When Zr5RuSb3 [P6_3/mcm, #193] is calculated with HSE, the electronic density of states near the Fermi level (within about 0.4 eV) is 0.631 states/eV per atom.